Ir2CuZn (#12)
functional: r²SCAN
remark: without LO-TO splitting
ω_max(Γ): 252 1/cm

Cs3ClI2 (#164)
functional: r²SCAN
remark: without LO-TO splitting
ω_max(Γ): 112 1/cm